First-principles data

Q: What does DFT (r2SCAN) give for zirconium rhodium germanide (Zr6RhGe2) (P-62m)?
A: The lightness (L*) is 78, the a* is -3, the colour coordinate b* is 3 and the metric chroma C*ab is 4.

Q: What does hybrid DFT (HSE06) give for actinium uranium zirconium sulfide (AcUZrS6) (P-31c)?
A: The theoretical smallest direct band-gap energy Eg,dir is 2.51 eV.

Q: What does DFT (r2SCAN) give for HfPt2Au intermetallic (Pmmn)?
A: The DOS at the Fermi level (SOC included) is 0.36 per eV per atom.

Q: What does r2SCAN+rVV10 give for Rb2AgCdCl5 (Cmc21)?
A: The electron effective mass m* is 0.45 m_0.